| Crystal | Symmetry | Functional | Calculated direct gap E_g^dir [eV] |
|---|---|---|---|
| Ba2ScPaO6 | Fm-3m | HSE | 5.45 |
| SbF3 | R-3, No. 148 | GGA-PBE | 5.31 |